First-principles data

| Formula | Space group | Case | Functional | Result |
|---|---|---|---|---|
| TiN | Fm-3m | ordered alloy with Si on 1 of 8 N sites, neutral Ti8N7Si cell of symmetry Fm-3m, in tension along [100], other stresses relaxed | r2SCAN meta-GGA | Ti-N bond length (most elongated bond of this type) under a tensile strain of 0% 2.036 Å; Ti-N bond length (most elongated bond of this type) under a tensile strain of 1% 2.058 Å; Ti-N bond length (most elongated bond of this type) under a tensile strain of 2.5% 2.091 Å; Ti-N bond length (most elongated bond of this type) under a tensile strain of 5% 2.147 Å; Ti-N bond length (most elongated bond of this type) under a tensile strain of 7.5% 2.201 Å; Ti-N bond length (most elongated bond of this type) under a tensile strain of 10% 2.260 Å |
| Ti2N | P42/mnm | anti-rutile-type structure, in tension along [001], other stresses relaxed | r2SCAN meta-GGA | Ti-N bond length (most elongated bond of this type) under a tensile strain of 12.5% 2.204 Å; Ti-N bond length (most elongated bond of this type) under a tensile strain of 15% 2.231 Å; Ti-N bond length (most elongated bond of this type) under a tensile strain of 17.5% 2.260 Å; Ti-N bond length (most elongated bond of this type) under a tensile strain of 20% 2.288 Å; Ti-N bond length (most elongated bond of this type) under a tensile strain of 22.5% 2.316 Å; Ti-N bond length (most elongated bond of this type) under a tensile strain of 25% 2.343 Å |